First-principles data

Calculations on (cyclopentadienyl)tris(dimethylamido)hafnium adsorbed on a full inhibitor layer of acetylacetone (enol) (bound by Hacac → C5H7O2* + ½ H2; 2.7 per nm²) on bare W(110) (1.48 nm² cell) with r2SCAN+rVV10 yield a minimum interatomic distance between Hf of the adsorbed molecule and H of the inhibitor layer of 3.14 Å, a height of the precursor's Hf relative to the undisturbed layer's topmost non-H atom of 3.6 Å and a total Bader charge of the adsorbed molecule of 0.01 e.

Calculations on HfCl4 adsorbed on a full inhibitor layer of 1-octanethiol (bound by OctSH → C8H17S* + ½ H2; 6.1 per nm²) on clean Cu(111) (1.48 nm² supercell) with r2SCAN+rVV10 yield a minimum interatomic distance between Hf of the adsorbed molecule and H of the inhibitor layer of 2.89 Å, a height of the precursor's Hf relative to the undisturbed layer's topmost non-H atom of 3.7 Å and a total Bader charge of the adsorbed molecule of -0.01 e.